GGA-PBEsol predicts that zirconium sulfide (ZrS2) (P2_1/c, monoclinic) has a shortest interatomic distance d_min of 2.475 Å.
GGA-PBEsol gives Hg4S2SeTe (Cm, monoclinic) a shortest interatomic distance d_min of 2.525 Å.
GGA-PBEsol gives intermetallic Pt3Pd2 (C2/m, monoclinic) a shortest interatomic distance d_min of 2.734 Å.
r²SCAN predicts that Ni3Sn4 (C2/m) has a shortest interatomic distance d_min of 2.533 Å.
GGA-PBE gives the (0 0 1) surface plane of tetragonal GeO2 (7.3 Å film) (remark: doubtful) a shortest interatomic distance d_min of 1.807 Å.
GGA-PBEsol gives scandium indium nitride (ScInN2) (C2/m, monoclinic) a shortest interatomic distance d_min of 2.188 Å.
r²SCAN gives SrCaN (P2/m) a shortest interatomic distance d_min of 2.419 Å.
GGA-PBE predicts that monoclinic HfO2 has a shortest interatomic distance d_min of 2.052 Å.